{"formula": "RbCdSb", "sg": "P4/nmm", "xc": "HSE", "computed smallest direct band-gap energy Eg,dir [eV]": 0.19}
{"formula": "SrOsO4(OH)2", "sg": "No. 1", "xc": "r²SCAN", "E_form [eV atom⁻¹]": -1.48}
{"formula": "SiHCl3", "sg": "No. 173", "xc": "r²SCAN+rVV10", "mean atomic volume [Å³/atom]": 24.9}
{"formula": "Cs2NaSb", "sg": "No. 194", "xc": "BEEF-vdW", "crystal density [g/cm3]": 3.45}
{"formula": "KRu(PO4)2", "sg": "No. 12", "xc": "r²SCAN", "net magnetization [μ_B/atom]": 0.00}
{"formula": "LuPaPt2", "sg": "No. 38", "xc": "r²SCAN", "net magnetization [μ_B/atom]": 0.00}
{"formula": "OsAsTe", "sg": "No. 216", "xc": "r²SCAN", "mean atomic volume [Å³/atom]": 21.8}
{"formula": "Li2MgTi3O8", "sg": "No. 166", "xc": "r²SCAN+U", "E_form [eV atom⁻¹]": -3.07}
{"formula": "Rb4Pb4Sn5", "sg": "No. 79", "xc": "GGA-PBE", "net magnetization [μ_B/atom]": 0.00}
{"formula": "Co2S7", "sg": "P21/m", "xc": "HSE", "computed electronic band gap [eV]": 1.36}
{"formula": "VO", "sg": "Pmmn", "case": "start: HSE06", "xc": "spin-polarised G₀W₀@HSE06 (with PBE+U's spin-orbit coupling added)", "G0W0(HSE06) quasiparticle gap including SOC [eV]": 3.30, "conduction band edge spin splitting (HSE06+G0W0 with SOC) [eV]": 0.00, "separation between the CBM and the lowest empty d state in spin-orbit-corrected one-shot GW starting from HSE06 [eV]": 0.48}
{"formula": "Ba3Pt", "sg": "No. 148", "xc": "HSE", "net magnetization [μ_B/atom]": 0.00}